Calculated properties

[PBEsol] C3Nb2Ta (space group Immm), -0.75% [001] uniaxial strain: average volume per atom = 10.9 Å³ per atom